When a surface Al atom (bonded to 7 Al, and to Cl and W of the adsorbate; 0.3 Å above the adsorbate-free surface's top heavy atom) beside intact adsorbed WCl5 on pristine Al(111) (surface concentration Γ = 0.91 nm⁻²) is calculated with PBEsol ΔSCF on r2SCAN+rVV10 geometries (remark: its lab check passed, but had no case like this; may be in another magnetic state), the core-level Al 2p3/2 binding energy (from the Fermi level, calibrated to one measured line) is 73.06 eV and the core-level Al 2p3/2 binding-energy shift (relative to the substrate's own line) is 0.42 eV.

When a surface Al atom (bonded to 3 N, and to F of the adsorbate; level with the adsorbate-free surface's top heavy atom; one of 4 alike) beside reacted MoF6 (split into F4Mo (on Al and N) and 2 × F (on Al)) on clean AlN(101̄0) (surface concentration Γ = 1.08 nm⁻²) is calculated with r2SCAN ΔSCF on r2SCAN+rVV10 geometries (remark: its lab check passed, but had no case like this; its calibration, in a metal, may not carry over; other products may be lower), the core-level Al 2p3/2 binding energy (from the vacuum level of the adsorbate-free surface, calibrated to one measured line) is 78.10 eV.

We ran PBEsol ΔSCF on r2SCAN+rVV10 geometries on an Al atom (bonded to C and 2 Cl, and to 3 O of the surface) of intact adsorbed AlMeCl2 on Al₂O₃(0001) (α phase, clean surface) (surface concentration Γ = 0.73 nm⁻²) (remark: its lab check passed, but had no case like this; its calibration, in a metal, may not carry over) and found that its core-level Al 2p3/2 binding energy (from the vacuum level of the adsorbate-free surface, calibrated to one measured line) is 80.05 eV.